According to GGA-PBEsol, Ta2HfC3 in No. 71 has a heat of formation of -0.8 eV/atom. According to GGA-PBE, Al2B3N4P in No. 44 (under +1.12% shear between [001] and [100]) (remark: without LO-TO splitting) has an ω_max(Γ) of 995 cm⁻¹. According to r²SCAN+D3(BJ)-ATM, LaSi2TaO8 in No. 119 has a cell volume per atom of 12 Å³/atom. At the GGA-PBEsol level, Ga4AlP4As in No. 44 (biaxially strained by +1.6% in the (001) plane) shows a cell volume per atom of 21 Å³/atom. At the GFN1-xTB (tight binding) level, GeSi2N4 in No. 11 (under +3% shear between [010] and [100]) shows an orientationally averaged effective hole mass (harmonic average) of 2.085 m_e, a strain energy per atom of 1.941 meV atom⁻¹ and a tangential stress of 1.752 GPa. According to GGA-PBEsol, CaZn2Sb2 in No. 164 has a heat of formation of -0.4 eV/atom. At the BLYP level, Ir2PtNiSi4 in No. 6 (biaxially strained by -0.8% in the (100) plane) shows a DOS within ~0.2 eV of EF of 0.237 states/eV per atom. According to GGA-PBEsol, KTiPCl in No. 160 (under uniaxial strain of -3% in the [0001] direction) has a DOS within ~0.2 eV of EF of 0.487 states/eV per atom, an average electron speed at the Fermi level of 0.953 10⁵ m/s, a spin polarisation of the electronic states near the Fermi level of 89.02 %, a highest spin magnetic moment among all atomic sites of 0.683 μ_B, a strain energy per atom of 4.449 meV atom⁻¹ and a tension-positive uniaxial stress of -1.946 GPa. At the rVV10 level, GaGe2SbTe5 in No. 156 shows a cell parameter a of 4.276 Å, a cell length c of 17.02 Å, a density ρ of 6.005 g cm⁻³, a mean nearest-neighbour (NN) spacing of 2.967 Å, a minimum first-shell distance around Ge of 2.964 Å and a distance from germanium to the furthest atom in its first coordination sphere of 3.088 Å. At the LDA level, Se in Pbam shows a DOS within ~0.2 eV of EF of 0.450 states/eV per atom and an energy relative to the C2/m phase of 0.64 meV atom⁻¹. According to PET-OMAD-S (machine-learned potential), Si5Ge4Sn in No. 160 (biaxially strained by +1.6% in the (0001) plane) has a cell volume per atom of 23 Å³/atom. According to GGA-PBE, Zn4InGaO7 in P63/mmc (+2.4% biaxial strain in the (0001) plane, other dimensions held) has a mean nearest-neighbour (NN) spacing of 2.020 Å, a minimum first-shell distance around O of 1.966 Å and a distance from oxygen to the furthest atom in its first coordination sphere of 2.246 Å.